Calculated properties

- Au$_4$RbFrP$_2$ in I$\bar{4}$m2: r²SCAN+rVV10 m$_h$* (ab plane) 0.89 mₑ, c-axis hole mass m$_h$,c 0.69 mₑ
- PuSmRb$_2$Te$_4$ in P2/m: r²SCAN+rVV10 valence-band hole effective mass at an angle of 3° to a 0.44 mₑ, b-axis hole mass m$_h$,b 1.4 mₑ, effective hole mass along a direction tilted 3° from the normal to the a–b plane 6.5 mₑ
- AcMg2VN4 in Pmn21: DFT (r2SCAN) a-axis hole effective mass 0.71 mₑ, b-axis hole mass m$_h$,b 3.2 mₑ, c-axis hole mass m$_h$,c 7.7 mₑ
- InTeF in P21/m: r²SCAN+rVV10 b-axis hole mass m$_h$,b 0.15 mₑ, effective hole mass along a direction tilted 17° from the normal to the a–b plane 1.1 mₑ, valence-band hole effective mass at an angle of 17° to a 5.5 mₑ
- PmLa$_2$Tl$_3$S$_6$ in C2/m: r²SCAN+rVV10 hole effective mass m$_h$* normal to the (001) plane 0.27 mₑ, b-axis hole mass m$_h$,b 0.58 mₑ, a-axis hole effective mass 0.58 mₑ
- ZnIn2SnP4 in I-42m: DFT (r2SCAN) m$_h$* (ab plane) 0.44 mₑ, c-axis hole mass m$_h$,c 0.45 mₑ
- Ac$_2$PrK$_3$Se$_6$ in C2/m: r²SCAN+rVV10 hole mass 18° off [10$\bar{1}$] 2.8 mₑ, hole mass transverse to that direction 1.2 mₑ
- LaRbGeSe$_4$ in P2$_1$: r²SCAN+rVV10 b-axis hole mass m$_h$,b 0.25 mₑ, valence-band hole effective mass at an angle of 3° to a 3.0 mₑ, effective hole mass along a direction tilted 3° from the normal to the a–b plane 14 mₑ